Calculations on tetragonal In-Sn-Pb compound In4SnPb3 (I-42m) with MACE-MPA-0 (machine-learned potential) yield a volume of 30 Å³ per atom. With r2SCAN+D3(BJ), we obtain for Ga4Te2SeS (Cm) a volume of 27 Å³ per atom. Calculations on tetragonal ordered PbS0.5Te0.5 (P4/mmm) with GGA-PBEsol yield a volume of 30 Å³ per atom. Calculations on tetragonal ordered Mg0.5Zn0.5O (P4/mmm) with GGA-PBEsol yield a volume of 10 Å³ per atom.